DFT results

[hybrid DFT (HSE06)] 6H-silicon carbide in P63mc, N_{C} (site 3 of 3), substituted fraction x = 1/24: theoretical widest gap near the Fermi level = 2.146 eV, theoretical gap between filled and empty levels = 0.000 eV [observed: undoped SiC (6H, P63mc): band gap = 3.02 eV (298 K)]
[DFT (PBE)] AlP (aluminum phosphide), (110)-cut slab, ≈10 Å thick, P → N substitution at the outermost P sites: ionization potential = 4.7 eV
[DFT (PBE)] Y2CdZrO6 in P21/c, (001) surface, 5.8 Å film: ionization potential = 5.9 eV
[DFT (LDA)] PtPdCo2Si4 in Pm (remark: doubtful: it includes the strain energy of another functional's geometry): formation energy = -0.7 eV per atom
[ADP (force field)] ZrNb2 in Fmmm (remark: doubtful: it relaxed to a cell whose proportions differ from the given one's by over 8%): volume = 19 Å³ per atom
[PBE+D3(BJ)] Hf2Sn2S3Se5 in Cm, sheet, 2 layers (remark: doubtful): ionization potential = 5.9 eV
[DFT (PBEsol)] Au4Pd2InBi in P4/mmm: theoretical band gap = 0.0 eV
[rev-vdW-DF2] Hf2Ti2CN in Cmmm, (0 1 0) surface, film thickness 11.4 Å: density of states within about 0.2 eV of the Fermi level = 0.806 states/eV per atom
[DFT (PBE)] VPtSi in F-43m, (1 1 0) surface, film thickness 8.2 Å: net magnetic moment = 0.3 μB per atom
[PBE+D3(BJ)] Ga4Se2STe3 in Cm: density = 5.919 g/cm³, mean distance to the nearest neighbour = 2.593 Å, lattice constant a = 15.45 Å, lattice constant b = 3.802 Å, lattice constant c = 8.192 Å, β of the conventional cell = 96.56 °
[DFT (r2SCAN)] RuPd2NiGe2 in P-4m2, (0 0 1) surface, film thickness 19.2 Å: work function = 4.7 eV
[DFT (LDA)] NiAs-type magnesium telluride in P63/mmc, (10-10) surface, film thickness 11.0 Å: surface energy = 0.6 J/m²